First-principles data

| Formula | System | Theory | Remark | Result |
|---|---|---|---|---|
| pristine W(110) | reaction MoCp2H2 → C10H11Mo* + H* (by C-H scission; MoCp2H2 = bis(cyclopentadienyl)dihydridomolybdenum) at a full inhibitor layer of butanethiol (bound by BuSH → C4H9S* + ½ H2; 6.1 per nm²), less one molecule per cell,, supercell area of 1.48 nm² | r2SCAN+rVV10 | an unconfirmed saddle; the inhibitors move aside, over an unknown barrier; the reference layer relaxed to a lower form | net Bader charge of the reacting C atom at the TS -0.48 e; net Bader charge of the reacting H atom at the TS -0.07 e |
| Ru(0001), with a quarter layer of O in hcp hollows (2×2) | reaction Ru(EtCp)2 → C14H17Ru* + H* (by C-H scission, on the surface's metal atoms; Ru(EtCp)2 = bis(ethylcyclopentadienyl)ruthenium) at a full inhibitor layer of butanethiol (bound by BuSH → C4H9S* + ½ H2; 5.7 per nm²), less one molecule per cell,, 1.76 nm² cell | r2SCAN+rVV10 | an unconfirmed saddle; the reference layer relaxed to a lower form | net Bader charge of the reacting C atom at the TS -0.18 e; net Bader charge of the reacting H atom at the TS -0.08 e |
| pristine Cu(100) | reaction Ru(tmm)(CO)3 → C7H5O3Ru* + H* (by C-H scission; Ru(tmm)(CO)3 = tricarbonyl(trimethylenemethane)ruthenium), supercell area of 1.01 nm² | r2SCAN+rVV10 | - | net Bader charge of the reacting C atom at the TS -0.38 e; net Bader charge of the reacting H atom at the TS -0.15 e |
| pristine TiN(100) | reaction Y(MeCp)3 → C18H20Y* + H* (by C-H scission, on the surface's metal atoms; Y(MeCp)3 = tris(methylcyclopentadienyl)yttrium), supercell area of 1.16 nm² | r2SCAN+rVV10 | - | net Bader charge of the reacting C atom at the TS -0.41 e; net Bader charge of the reacting H atom at the TS -0.33 e |
| bare a-HfO₂ | reaction Ru(dmbd)(CO)3 → RuC9H10O3* (in which its C bonds to the surface's O; Ru(dmbd)(CO)3 = tricarbonyl(2,3-dimethylbutadiene)ruthenium), supercell area of 1.19 nm² | r2SCAN+rVV10 | one patch of a glass that a learned potential made | net Bader charge of the reacting C atom at the TS 1.05 e |